First-principles data

| crystal | system | theory | remark | relative contribution of the named vibration to the band [%] |
|---|---|---|---|---|
| α-cristobalite SiO2(101) slab bearing 4.9 single silanols (≡Si-OH) per square nanometer of surface | band of the rock of CH3 bonded to N (mixed with the antisymmetric deformation of CH3 bonded to N; the highest in wavenumber of 3 such; 3 modes per cell) at the reacting site after the step Ge-O-H* + Hf(NMe2)4 → Ge-O-Hf(NMe2)3* + HNMe2 (earlier: GeCl4 binds at O-H and loses Cl as HCl, then H2O replaces the grafted group's Cl with OH, releasing HCl (three times)), lateral cell size 1.6 nm² | r2SCAN+rVV10 | the product may have lower forms | 68 |